DFT results

sodium iodate in No. 31 by HSE06 => E_onset (α = 10 μm⁻¹) 3.678 eV, reflectance (589 nm) 11.79 %, refractive index at a wavelength of 589 nm 2.046, optical constant k at λ = 589 nm 0.000, refractive index at a wavelength of 193 nm 2.046, optical constant k at λ = 193 nm 0.917 [experiment: NaIO3 (orthorhombic, Pnma): refractive index 1.58 (at 589 nm, least principal value)]
KYS2 in No. 164, in the unit cell of KBiS2 by GGA-PBEsol => E_onset (α = 10 μm⁻¹) 3.153 eV, reflectance (589 nm) 19.15 %, refractive index at a wavelength of 589 nm 2.556, optical constant k at λ = 589 nm 0.000, refractive index at a wavelength of 193 nm 1.880, optical constant k at λ = 193 nm 1.673
LuAgF4 in No. 123 by TASK => E_onset (α = 10 μm⁻¹) 8.011 eV, reflectance (589 nm) 3.879 %, refractive index at a wavelength of 589 nm 1.490, optical constant k at λ = 589 nm 0.000, refractive index at a wavelength of 193 nm 1.621, optical constant k at λ = 193 nm 0.026
Sr3Sc2O5Te in No. 123 by HSE06 => E_onset (α = 10 μm⁻¹) 4.388 eV, reflectance (589 nm) 13.39 %, refractive index at a wavelength of 589 nm 2.154, optical constant k at λ = 589 nm 0.000, refractive index at a wavelength of 193 nm 2.043, optical constant k at λ = 193 nm 1.042